Computed values

Calculations on Pd2Pt5Sn (Pbam) with r2SCAN yield a resistivity times mean free path along worst axis of 15.3 ×10⁻¹⁶ Ω m².